{"formula": "polar orthorhombic HfO₂", "sg": "Pca2₁", "case": "Sr_Hf–Hᵢ", "xc": "DFT-r2SCAN", "binding energy (Sr_Hf[-2] + Hᵢ[+1] ⇌ (Sr_Hf-Hᵢ)[-1], positive means attraction) [eV]": 0.48, "binding energy (Sr_Hf[-2] + Hᵢ[-1] ⇌ (Sr_Hf-Hᵢ)[-3], positive means attraction) [eV]": 0.38}